DFT results

crystal, symmetry, theory, result
CsMg4As3, P4/mmm, MS0, CBM effective mass 0.37 m₀
GaAl6N3As4, C2/m, DFT-r2SCAN, cell volume per atom 15.6 Å³/atom